BaCuPSe4 in I-4 was studied in r2SCAN, where its theoretical density equals 4.335 g/cm³, its average nearest-neighbor distance ⟨dNN⟩ equals 2.409 angstrom, its unit-cell edge length a equals 7.223 angstrom, its cell parameter along the c axis equals 8.043 angstrom and its average of the 2 shortest interatomic distances from the Se site equals 2.313 angstrom.
BaPdAuGa in R3m was studied in optPBE-vdW, where its mean atomic volume equals 25.3 Å^3/atom.
Cs2FeSe2 in Ibam was studied in HLE16, where its computed energy gap equals 0.73 eV.
Within SCAN, PdIn in Pm-3m (+3.6% biaxial strain in the (110) plane) is found to have a mean atomic volume of 17.8 Å^3/atom.
Within HSE06, PuPd2Si2 in I4/mmm (+2.4% biaxial strain in the (110) plane) (remark: doubtful: the result may have an error that comes from the set-up or the analysis) is found to have a largest single-site spin moment (m_max) of 4.810 μ_B.
Within PET-OMat-S (machine-learned potential), YCoIn5 in P4/mmm (+2.4% uniaxial strain along [001], other dimensions held) is found to have a strain energy of 4.520 meV atom⁻¹ and a uniaxial normal stress (compression negative) of 2.629 GPa.
Cu4Cd2SnSiS2Se6 in Cm (+3% uniaxial strain along [001]) was studied in SevenNet-l3i5 (machine-learned potential), where its strain energy equals 3.279 meV atom⁻¹ and its uniaxial normal stress (compression negative) equals 1.512 GPa.
Within PBEsol, TiRuIr2 in P4/mmm is found to have a bulk elastic modulus of 310 GPa.
Sr3CdO4 in Pm-3m was studied in PBEsol, where its computed direct band gap equals 0.644 eV.
Hf3Ru2Ni in I4/mmm (I4/mmm order with 67% unlike pairs) was studied in MACE-MPA-0 (machine-learned potential), where its isotropic shear modulus μ (Hill approximation) equals 58.06 GPa, its isotropic Young's modulus in the Voigt–Reuss–Hill (VRH) scheme equals 156.6 GPa, its highest zone-center phonon frequency of the computed cell equals 184.0 cm^-1, its energy relative to the P4/mmm ordering equals 25.46 meV atom⁻¹, its ν (Hill average) equals 0.348 and its longitudinal sound velocity vl (polycrystalline) equals 4.353 km s⁻¹.
MoCrIr6 in P4/mmm (-3% uniaxial strain along [100]) was studied in MS-PBEl, where its magnetic moment per atom equals 0.25 Bohr magnetons per atom.
Within PBE0, Y4GaInN6 in C2/m is found to have a computed energy gap of 2.95 eV.
Ag2Cu3In5 in P3m1 was studied in PBEsol (remark: doubtful), where its DOS within ~0.2 eV of EF equals 0.337 states/eV per atom.
Ru3PtNiAl5 in P4mm was studied in SevenNet-l3i5 (machine-learned potential), where its formation enthalpy equals -0.78 eV atom⁻¹.
CsNbCl3 in P63/mmc (on the lattice of CsVCl3) was studied in SCAN (remark: doubtful: a missing or small moment may come from starting with too little spin, or none), where its DOS within ~0.2 eV of EF equals 1.421 states/eV per atom.
OsS2Br12 in C2/m was studied in MS0, where its magnetic moment per atom equals 0.13 Bohr magnetons per atom.